Q: What does MEAM (force field) give for the (001) surface of Co in Fm-3m (15.6 Å film)?
A: The surface energy γ is 2.1 J m⁻².
When Co (Fm-3m) is measured, the mean surface energy is 1.95 J/m² (solid at melting point).

Task: estimate the DFT (LDA) result for 1T-TiSe2 in P-3m1.
Answer: electronic DOS in a window of about ±0.2 eV centered on the Fermi energy 0.330 states/eV per atom and average Fermi velocity 4.270 10⁵ m/s

Task: estimate the DFT (r2SCAN) result for the (11-20) facet of WC-type tungsten mononitride (10.0 Å thick layer).
Answer: electronic DOS in a window of about ±0.2 eV centered on the Fermi energy 0.395 states/eV per atom

Task: estimate the vdW-DF-cx result for a 2D sheet of Pb3GeSe4 (remark: doubtful).
Answer: electron affinity (EA) 3.0 eV

Task: estimate the DFT (PBEsol) result for neutral interstitial Ne in YSc2InN4 in Pmm2 (+2% biaxial strain in the (001) plane of the ordered structure, 32-atom supercell, referenced to the pure elements).
Answer: formation energy 5.2 eV

Task: estimate the HSE06@PBE result for the (100) surface of rutile SnO2 in P42/mnm (12.0 Å film).
Answer: theoretical VBM–CBM gap 2.8 eV
Measurements on SnO2 (P42/mnm) find a band gap of 3.5 eV (n-type electrode).

Q: What does DFT (PBEsol) give for PdPtHgTe3 in C2/m (remark: doubtful)?
A: The heat of formation is -0.3 eV per atom.

Q: What does DFT (PBE) give for a thin film exposing the (101) face of RuNi (film thickness ~8 Å, {111}-oriented with respect to the parent cubic axes, Ag in place of the outermost Ni)?
A: The avg. NN distance r_NN is 2.553 angstrom, the separation of the outermost nuclei along the surface normal is 8.267 angstrom and the shortest interatomic distance between a substituted site and the remainder of the film is 2.893 angstrom.

Task: estimate the DFT (PBEsol) result for the (10-10) facet of Sc2GaN3 in P-3m1 (10.8 Å thick layer).
Answer: electron affinity (EA) 3.3 eV

Task: estimate the DFT (PBEsol) result for the (100) facet of Sr2HfTiO6 in I4/m (8.4 Å thick layer).
Answer: avg. NN distance r_NN 2.038 angstrom, film thickness (nucleus to nucleus) 7.610 angstrom and minimum nearest-neighbour distance 1.758 angstrom

Q: What does PBE+D3 give for Cs2Pb2ICl3Br2 in Fmmm?
A: The directional harmonic mean hole mass ⟨1/m_h*⟩⁻¹ is 0.163 mₑ and the Γ-point frequency of the computational cell's topmost phonon branch is 229.6 1/cm.

Task: estimate the PET-OMAD-S (machine-learned potential) result for a Ta-on-Nb substitution in NbMoN2 in P-6m2 (substitution level 1/8).
Answer: energy of substitution 0.0 eV

Task: estimate the vdW-DF result for the (11-20) facet of ordered Mg0.5Cd0.5S in R3m (8.1 Å thick layer).
Answer: ionization potential 6.2 eV

Q: What does DFT (r2SCAN) give for Cu in Fm-3m?
A: The bulk modulus is 163 GPa.
Experimentally, it has a bulk modulus of 137 GPa (300 K).

Q: What does DFT (PBE) give for an As-on-Si substitution (next to 4 Ir and 6 Si) in CoIr2Si6 in P-3m1 (substitution level 1/24)?
A: The energy of substitution is 0.8 eV.

Q: What does DFT (PBEsol) give for the (11-20) facet of copper chromium disulfide (CuCrS2) in R3m (3.5 Å thick layer)?
A: The avg. NN distance r_NN is 2.213 angstrom, the film thickness (nucleus to nucleus) is 2.140 angstrom and the minimum nearest-neighbour distance is 2.199 angstrom.

Q: What does DFT (PBEsol) give for the (100) facet of CoPtGeSi in P21 (9.5 Å thick layer)?
A: The avg. NN distance r_NN is 2.355 angstrom, the film thickness (nucleus to nucleus) is 7.875 angstrom and the minimum nearest-neighbour distance is 2.296 angstrom.

Q: What does DFT (PBE) give for the (11-20) surface of CoPd in P-6m2 (6.6 Å film) (remark: doubtful: it includes the strain energy of another functional's geometry)?
A: The surface energy γ is 2.0 J m⁻².

Q: What does HSE06@PBE give for a neutral Ge vacancy in GeSiO4 in P21 (24-atom cell)?
A: The theoretical energy of the lowest unoccupied state relative to the highest occupied state is 2.461 eV, the total spin magnetic moment of the cell is 4 μ_B and the largest on-site spin moment is 0.581 μ_B.

Q: What does DFT (PBEsol) give for an Au-on-Co substitution (site 4 of 4) in ordered CoGe0.125Si0.875 in R3 (substitution level 1/16)?
A: The energy of substitution is 2.6 eV.

Q: What does rev-vdW-DF2 give for a neutral missing vanadium atom in VTa2NbC4 in Pmm2 (32-atom supercell, referenced to the pure elements) (remark: doubtful: it includes the strain energy of another functional's geometry)?
A: The formation energy is 4.2 eV.

Q: What does PW91 give for a thin film exposing the (10-10) face of metallic silver (Ag) (slab thickness of about 10 Å)?
A: The electronic DOS in a window of about ±0.2 eV centered on the Fermi energy is 0.305 states/eV per atom.

Task: estimate the DFT (PBE) result for the (100) surface of orthorhombic MnCoSi in Pnma (5.7 Å film).
Answer: theoretical VBM–CBM gap 0.0 eV

Q: What does DFT (PBEsol) give for the (11-20) surface of SrZrBi2 in R-3m (8.6 Å film)?
A: The electron affinity (EA) is 3.7 eV.